| formula | symmetry | system | theory | remark | result | expt. |
|---|---|---|---|---|---|---|
| Co-Pt-Ni compound CoPtNi | #107 | - | DFT-PBEsol | - | volume 12.1 Å³ per atom | - |
| yttrium scandium indium nitride (YScInN₃) | #107 | (110)-oriented surface, thickness t = 4.7 Å | r2SCAN+rVV10 | - | electron affinity 2.73 eV | - |
| CoSi₂ (cobalt disilicide) | - | (110)-oriented film, thickness ≈ 10 Å, Mo substituted for the outermost Co | DFT-PBEsol | - | mean distance to the nearest neighbour 2.305 Å; height between the outermost atoms 7.885 Å; distance from a replaced site to the nearest atom of the rest of the film 2.379 Å | - |
| Al (aluminum) | - | (111)-oriented surface, thickness t = 11.6 Å | MS2 | - | density of states within about 0.2 eV of the Fermi level 0.420 states/eV per atom | - |
| Ca-Ta-Fe compound CaTaFe₄ | #216 | - | DFT-PBEsol | - | density of states within about 0.4 eV of the Fermi level 0.826 states/eV per atom; spin polarisation near the Fermi level -1.17 %; largest spin moment on one atom 1.692 μB | - |
| polar orthorhombic hafnium oxide | #29 | substitutional N on the O site (3-fold site), substitution level 1/16 | optB88-vdW | doubtful: it includes the strain energy of another functional's geometry | substitution energy 4.95 eV | - |
| barium strontium silicide (Ba₂SrSi₆) | #164 | - | PET-OMat-S (machine-learned potential) | - | shear modulus (Hill average) 35.58 GPa; Young's modulus (Hill average) 86.85 GPa; elastic constant C11 109.2 GPa; elastic constant C12 42.29 GPa; elastic constant C13 25.88 GPa; elastic constant C33 73.60 GPa | - |
| InGa3Se4 | Cm | sheet, 1 layer | rev-vdW-DF2 | doubtful | ionization potential 6.11 eV | - |
| gallium aluminum oxide (GaAlO₃) | #155 | - | DFT (LDA) | - | volume 8.9 Å³ per atom | - |
| CrSi₂ (chromium disilicide) | #181 | (0001)-oriented surface, thickness t = 12.7 Å | DFT-PBE | doubtful | work function 4.22 eV | CrSi2 (P6222): work function = 3.9 eV (approximate mid-value of reported values) |
| Zn4SSe2Te | P3m1 | - | DFT-PBEsol | - | theoretical smallest direct gap 0.348 eV | - |
| magnesium zinc oxide (Mg₂ZnO₃) | #11 | (100)-oriented surface, thickness t = 10.2 Å | PBEsol+D3(BJ) | - | theoretical band gap 0.00 eV | - |